triclinic I4BrCl in P1, No. 1 was studied in rVV10 (remark: doubtful), where its effective mass of electrons equals 1.08 m0.